Simulation summary

Within r2SCAN meta-GGA, an In atom (bonded to 4 O; to 5 O without the defect; 3.29 Å from the defect) at an O vacancy (charge +2; the missing O was bonded to 2 In and 1 Zn; nearest metals Zn at 2.3 Å, In at 2.5 Å, In at 2.9 Å, Zn at 3.2 Å and In at 3.2 Å) in amorphous In-Zn-O with In:Zn = 5:1 (remark: such values missed their lab check, which had only other elements; a learned potential made the glass) is found to have a ¹¹⁵In nuclear quadrupole coupling constant (C_Q) of -213 MHz and an asymmetry parameter of the nuclear quadrupole interaction of 0.69. Within HSE06 on r2SCAN geometries, an In atom (bonded to 5 O; 3.27 Å from the defect) at an O vacancy with one H 2.5 Å away (charge -1; as H on metal; the missing O was bonded to 3 In and 1 Ga; the metals nearest to the vacant site are Ga at 1.6 Å, In at 2.1 Å, In at 2.2 Å, In at 2.4 Å and In at 3.6 Å) in amorphous In-Ga-Zn-O (In:Ga:Zn = 10:1:1) (remark: such values missed their lab check, which had only other elements; a learned potential made the glass; the structure isn't a minimum in HSE06; metals trap two of the electrons, and in HSE06 such forms are almost never as stable as charge +1) is found to have a ¹¹⁵In nuclear quadrupole coupling constant (C_Q) of 170 MHz.